At the DFT-r2SCAN level, K3(CO3)F [No. 167] shows a density of 2.55 g/cm³, an energy above competing phases of 3 meV/atom and a cohesive energy of 4.61 eV/atom.
According to DFT-r2SCAN, LaRhSi2 [No. 63] has a formation energy of -1.0 eV per atom.
According to Boltzmann equation in r2SCAN+rVV10, LaThN2Br [No. 10] has a mean lattice thermal conductivity at 300 K by the Boltzmann equation in r2SCAN of 6.91 W/(m K).
At the DFT-r2SCAN level, Ag3PO4 (silver orthophosphate) [No. 218] shows a magnetic moment of 0.0 μB per atom.